optB88-vdW on rev-vdW-DF2 geometries predicts that an ordered monolayer of the sulfonic acid C4H10O3S (R-SO3H → RSO3* + ½ H2, R = butyl) on bare Cu(111) (remark: this kind of calculation missed its lab check) has a coverage Γ of lowest E per molecule (tested at 3.64, 4.55 and 5.21) of 4.55 molecules/nm².